Simulation summary

LDA run on 4H-zinc monosulfide (P6_3mc, #186), tin-on-sulfur substitution (site 1 of 2), 1 in 16 finished: net μ_spin per cell = 0.085 μ_B, highest spin moment of any atom = 0.035 μ_B
PET-OMat-S (machine-learned potential) run on intermetallic Sr6Cu5AgZn6 (P-6, #174) finished: atomic volume = 23.2 Å³ per atom
GGA-PBEsol run on Cu3GeTe4 (I-42m, #121), neutral copper vacancy (site 1 of 2), 32-atom cell, from the pure elements finished: ΔEf = 0.63 eV
GGA-PBEsol run on intermetallic Pd2In (Pnma, #62), (010) surface plane, 10.4 Å film finished: WF = 4.62 eV